Calculated properties

formula & space group & case & functional & phonon thermal conductivity in the a direction inside one 100 nm grain [W m⁻¹ K⁻¹] & intragrain lattice thermal conductivity along b for a grain size of 100 nm [W m⁻¹ K⁻¹] & lattice contribution to the thermal conductivity along c within one grain of size 100 nm [W m⁻¹ K⁻¹] \\
\hline
tetragonal Cd$_{2}$SnGeAs$_{4}$ & I$\bar{4}$, tetragonal & T/K = 600 & r2SCAN+rVV10 & 1.6 & 1.6 & 1.5 \\
monoclinic RhBr$_{3}$ & C2/m, monoclinic & T/K = 600 & r2SCAN+rVV10 & 2.7 & 2.6 & 0.63 \\
orthorhombic MgCd$_{2}$S$_{3}$ & Cmc2$_{1}$, orthorhombic & T/K = 300 & r²SCAN & 2.4 & 2.7 & 3.3 \\
Si2Te & Cmcm & at 600 K & r2SCAN+rVV10 & 9.3 & 0.44 & 6.0 \\